Computed values

We ran r²SCAN+rVV10 on Nb(110) bonded to Zr-terminated CaZrO3(010) (remark: this method failed a lab check: a work of adhesion's change between two substrates) and found that its interfacial cleavage energy is 2.01 J m-2, its work of adhesion (capped at twice the metal surface energy) is 2.01 J m-2 and its θc is 101 °.
When cubic SrF2(111) grown on hexagonal MoS2(0001) is calculated with r²SCAN+rVV10 with HSE06 band edges, the valence band step from the substrate to the film is -3.60 eV and the conduction band step from the substrate to the film is 4.02 eV.
When a cubic GaAs(110)/orthorhombic CsS(011) junction is calculated with r²SCAN+rVV10, the work of separation (WoS) is 0.369 J m-2, the minimum distance across the interface d_min is 2.69 Å and the interface dipole potential is 2.02 eV.
We ran r²SCAN+rVV10 with HSE06 band edges on F-43m InSb(110) on P63mc CdSe(10-10) and found that its valence band step from the substrate to the film is 1.25 eV.
We ran r²SCAN+rVV10 with HSE06 band edges on hexagonal MnTe(0001) grown on zinc-blende ZnTe(111)A, coincidence cell 2 and found that its valence band step from the substrate to the film is 0.834 eV and its conduction band step from the substrate to the film is -0.134 eV.
We ran HSE06 + spin-orbit coupling on InxGa1−xAs (x = 0.0625)/Si1−xGex (x = 0.96875), pseudomorphic on GaAs(110) and found that its valence band step from the second layer to the first layer is -0.525 eV, its computed band gap of the first layer is 1.20 eV and its computed band gap of the second layer is 0.720 eV.
When hexagonal CoGa2Al6 intermetallic (space group P-62m, hexagonal) is calculated with DFT (r2SCAN), the V/N is 15.6 Å³ per atom.
When I41md NbP(103) on Fd-3m C(100) is calculated with r²SCAN+rVV10 (remark: this method failed a lab check: work of separation), the work of separation (WoS) is 2.80 J m-2.